r2SCAN+rVV10 gives a C atom (in C6H18N3Si; bonded to 3 H and N; one of 6 alike) of reacted SiH(NMe2)3 (split into C6H18N3Si (on Si) and H (on Ni)) on bare Pnma-NiSi(010) (shortest cell edge along b) (coverage 0.89 per nm²) (remark: the thin slab distorts; the surface is metastable, as it has a lower form; other products may be lower) a length of the shortest carbon–hydrogen bond of 1.09 Å, a largest bonded C–H distance of 1.10 Å, a bond distance R(C–N) of 1.48 Å and a z − z(top heavy atom of the adsorbate-free surface) of 2.9 Å.
HSE gives a-HfO2/a-InGaZn4O7 interface with a nearby oxygen vacancy (0.9 Å into the amorphous InGaZn4O7 from interface 2, at a site bonded to 1 Hf + 1 In + 2 Zn) (remark: one site in one model; shallow levels aren't counted; a nearby site is lower; a lower state of another sort isn't counted; a lower structure may be missing) a stable charge state at the a-InGaZn4O7 VBM of 2 e and a charge state of lowest formation energy at the conduction band minimum of amorphous InGaZn4O7 of 0.00 e.
LAK on r2SCAN geometries gives a Zn atom (neighbours O at 1.91, 1.94, 1.95 and 2.12 Å; H at 1.82 Å; nearest metal In at 3.22 Å; 1.82 Å from the defect) at interstitial H (charge 0; as H on metal; nearest metals Zn at 1.8 Å, Ga at 2.7 Å, Zn at 2.8 Å, Ga at 3.1 Å and Ga at 3.2 Å) in amorphous InGaZnO4 (cooled at 3 K/ps) (remark: a learned potential made the glass; this form is never the stable one in HSE06) an atomic s spin population ρ_s in the PAW sphere of -0.014 electrons, an on-site p spin magnetisation within the PAW radius of 0.005 electrons and a d component of the site-projected spin magnetisation (PAW sphere) of 0.078 electrons.
HSE gives interstitial Na (Na_{i}) in ordered Hf0.5Zr0.5O2 in P-1, no. 2 (an ordered alloy) (remark: a lower state may be missing; the carriers may be the host's own; the host's gap may be too narrow; this method missed its lab check) a (+/0) thermodynamic transition level above the valence band edge of 5.07 eV and a (+/0) thermodynamic transition level below the conduction band edge of 0.37 eV.
DFT-LDA gives wurtzite AlN with In on 33.3% of the cation sites ((0001) film at +2% biaxial strain, one quasi-random Al32In16N48 cell, single domain) (remark: not checked against measurements) an e33 piezoelectric coefficient of 1.72 C/m2, an e31 piezoelectric coefficient of -0.52 C/m2, an e15 piezoelectric coefficient of -0.30 C/m2 and an effective thin-film piezoelectric coefficient e31,f of -1.13 C/m2.
LDA on r2SCAN+rVV10 geometries gives a shorted FeCAP made of (111)-oriented Pca21 Hf0.5Zr0.5O2 and Ru(0001) electrodes (6 cation planes thick, ordered alloy, hcp Ru strained to fit the film, abrupt single-domain model, polarization counted from cubic fluorite, with 1/2 N added for each outermost cation at its top interface, polarized toward the top interface) (remark: not checked against measurements) a shift in the top-electrode electron injection barrier, referenced to the stoichiometric interface of 0.14 eV.
PBE0-D3(BJ) predicts that gaseous AlMe2(vinyl) has a dipole moment of 0.04 D, a highest occupied molecular orbital eigenvalue, ε_HOMO of -7.61 eV, a calculated HOMO/LUMO gap, ΔE_H-L of 6.54 eV, a zero-point vibrational energy (ZPVE) of 295.3 kJ mol⁻¹, a S°_298 of 382 J/(mol K) and a harmonic vibrational frequency of the most intense IR band of 751 cm⁻¹.
r2SCAN+rVV10 gives HfCl4 adsorbed on a full inhibitor layer of (dimethylamino)trimethylsilane (bound by SiMe3(NMe2) + H* → SiC3H9* + C2H7N; 2.8 per nm²) on amorphous SiO2 with 4.1 OH per nm² (1.45 nm² cell) (remark: not checked against measurements; one patch of a glass that a learned potential made; the slab has a lower form) an adsorption energy of the intact molecule, negative when bound of -0.53 eV.
r2SCAN+rVV10 gives Si2H6 adsorbed on 4H-SiC(0001), with one H on each top Si atom (coverage 1.02 per nm², intact) an adsorption-induced deformation energy of the surface of 0.00 eV, an adsorbate deformation energy of 0.00 eV, an interaction energy of the deformed adsorbate and surface of -0.19 eV and an adsorption energy contribution from nonlocal vdW correlation of -0.17 eV.
vdW-DF2 predicts that 1,3-dimethylimidazol-2-ylidene adsorbed on Co(0001), with a full layer of H in fcc hollows (coverage 1.19 per nm², intact) (remark: not checked against measurements; at best metastable, as a reacted form is lower in r2SCAN+rVV10; a bond of the surface opens) has an adsorbate binding energy E_b (more negative = stronger binding) of -0.69 eV.
ωB97M-V//ωB97X-D3(BJ) gives the gas-phase dissociative electron attachment e⁻ + CFClI → CFCl⁻ + I (remark: not checked against measurements) a minimum energy thermochemically required for the reaction at 0 K of 0.11 eV.
B2GP-PLYP-D3(BJ)//ωB97X-D3(BJ) gives the gas-phase dissociative electron attachment e⁻ + ZrCl2(NMe2)2 → ZrCl2(NMe2) + NMe2⁻ (remark: not checked against measurements) a minimum energy thermochemically required for the reaction at 0 K of 3.46 eV.